When thermal ALD of Pt on Pt(111) using Pt(CH$_{2}$CHCH$_{2}$)$_{2}$ and CH$_{3}$OH (doses: 10 Pa for 2 s then 100 Pa for 10 s, with 5 s purges) is calculated with a mean-field microkinetic model on rev-vdW-DF2 (worse than guessing on published processes) (remark: this model missed its lab check; the precursor already loosens a ligand as it lands; the model has no sink for the precursor's carbon, so any that stays limits growth; self-limited growth, with solid C favoured; growth that counts as self-limited may still rise with the dose), the net Pt atom uptake per ALD cycle at 300 °C is 1.6 atoms/nm².